compound, symmetry, method, remark, formation energy per atom [eV per atom]
HfSn, #221, MACE-MPA-0 (machine-learned potential), -, -0.07
HfSn3O8, P-4m2, PBE, -, -1.86
ZrGe2SiO8, #12, SevenNet-0 (machine-learned potential), -, -2.24
ordered Ba0.5Sr0.5F2, #166, optB88-vdW, -, -4.40
SrSn2Sb2, #164, r²SCAN, -, -0.32
Sr2ZrTiO6, #123, LDA, doubtful: it includes the strain energy of another functional's geometry, -3.56
Pb2SSe, Amm2, LDA, doubtful: it includes the strain energy of another functional's geometry, -0.51
WMoCo5Ir, #38, r²SCAN, -, 0.00
RuFeSe4, P2/m, r²SCAN, -, -0.40
Nb2Ta3, I4/mmm, PET-MAD-S 1.6 (machine-learned potential), -, 0.00
CaZn3O4, #8, rSCAN, doubtful: it includes the strain energy of another functional's geometry, -1.97
CdCr2P2O10, #70, PBE+U, -, -2.28